DFT results

- reaction Co(acac)2* → Co(acac)* + acac* on Al/Co-terminated CoAl(110), acac: acetylacetonate: harmonic transition-state theory on RPBE//rev-vdW-DF2 (remark: the program warned about an electronic state; the reactant is unbound in this method, so this means little) log10(kf/s⁻¹) at 200 °C 6.7, log10(kf/s⁻¹) at 300 °C 8.2, log10(kf/s⁻¹) at 400 °C 9.2
- reaction Zr(C₂H₅)Cl₃* → ZrCl₃* + C₂H₅* on Al-terminated D0₂₃-ZrAl₃(110): harmonic transition-state theory on optB88-vdW//rev-vdW-DF2 (remark: the same calculation in rev-vdW-DF2 missed its lab check on barriers) log10(kf/s⁻¹) at 200 °C 7.6, log10(kf/s⁻¹) at 300 °C 8.8, log10(kf/s⁻¹) at 400 °C 9.6, log10 of the reverse rate constant in s⁻¹ at 300 °C, per site at unit coverages 10.9
- reaction Si₃H₈* → SiH₃SiH₂* + SiH₃* on Si-terminated TaSi₂(10-12) whose surface already holds 7.9 CH₃ per nm², surface cell area 1.53 nm²: harmonic transition-state theory on r²SCAN+rVV10//rev-vdW-DF2 (remark: the same calculation in rev-vdW-DF2 missed its lab check on clean surfaces' barriers; the surface itself rearranges; the layer rearranges into a lower form than its reference; an adsorbed state may be short-lived; it may split as it lands; the layer has a lower arrangement that the search missed; counts from the reactant's rearranged layer; the top may be too high, as its layer is in a higher form than the reactant's; further bonds break past the saddle) log10(kf/s⁻¹) at 200 °C -1.1, log10(kf/s⁻¹) at 300 °C 0.8, log10(kf/s⁻¹) at 400 °C 2.2
- SiFN(CH₃)₂* → SiN(CH₃)₂* + F* on the Si-terminated Mo₅Si₃(110) surface: harmonic transition-state theory on rev-vdW-DF2 (remark: this method missed its lab check on barriers) log10(kf/s⁻¹) at 200 °C 5.3, log10(kf/s⁻¹) at 300 °C 6.6, log10(kf/s⁻¹) at 400 °C 7.5, log10 of the reverse rate constant in s⁻¹ at 300 °C, per site at unit coverages 8.6
- elementary step RuCl₄* → RuCl₃* + Cl* at the Al/Ru-terminated (110) surface of RuAl: harmonic transition-state theory on r²SCAN+rVV10//rev-vdW-DF2 (remark: the same calculation in rev-vdW-DF2 missed its lab check on barriers; may be bound too weakly, as this method favours another spin; it probably has a faster way to split; the slab's lower magnetic state isn't used) log10(kf/s⁻¹) at 200 °C 8.0, log10(kf/s⁻¹) at 300 °C 8.9, log10(kf/s⁻¹) at 400 °C 9.5, log10 of the reverse rate constant in s⁻¹ at 300 °C, per site at unit coverages 10.8, log10 of the reaction probability per incident gas molecule at 300 °C 0.0
- N₂H₄(ads) → NH₂NH(ads) + H(ads) on Mo(321) at a CO precoverage of 9.0 nm⁻², surface cell area 1.11 nm²: harmonic transition-state theory on optB88-vdW//rev-vdW-DF2 (remark: the same calculation in rev-vdW-DF2 missed its lab check on clean surfaces' barriers; the layer rearranges into a lower form than its reference; the layer has a lower arrangement that the search missed; counts from the reactant's rearranged layer; the search may have missed a lower arrangement of the layer) log10(kf/s⁻¹) at 200 °C 1.2, log10(kf/s⁻¹) at 300 °C 3.3, log10(kf/s⁻¹) at 400 °C 4.8
- the reaction (CH3)2NNH2* → CH3N(CH2)NH2* + H* on Ir(111) precovered with 2.5 Me-amd per nm², 1.61 nm² cell, Me-amd: N,N'-dimethylacetamidinate: harmonic transition-state theory on RPBE//rev-vdW-DF2 (remark: may be too fast, as any rise to the separated fragments isn't counted; the reactant is unbound in this method, so this means little) log10(kf/s⁻¹) at 200 °C 3.5, log10(kf/s⁻¹) at 300 °C 5.1, log10(kf/s⁻¹) at 400 °C 6.3
- reaction Rh(cyclo[CCHCHCHCH])(C2H4)2* → Rh(C2H4)2* + cyclo[CCHCHCHCH]* on Si-terminated MnP-type RhSi(011) (axes b < a < c): harmonic transition-state theory on rev-vdW-DF2 (remark: this method missed its lab check on barriers; an adsorbate's ring lies on the surface, and has nearly left its metal; the saddle has no imaginary mode on a rigid slab; the barrier may be too low, as DFT didn't follow the whole path) log10(kf/s⁻¹) at 200 °C 2.0, log10(kf/s⁻¹) at 300 °C 3.8, log10(kf/s⁻¹) at 400 °C 5.1